First-principles data

When CaCdSe2 [#166] is calculated with SevenNet-l3i5 (machine-learned potential), the bulk modulus B is 58 GPa.

When NaTlSeS2 [#9] is calculated with r2SCAN meta-GGA, the bulk modulus B is 19 GPa.

We ran GGA-PBEsol on LaHTeS [Pm] and found that its bulk modulus B is 32 GPa.

When Ga5Al2P3Sb4 [R3m] is calculated with PET-OMAD-S (machine-learned potential), the bulk modulus B is 59 GPa.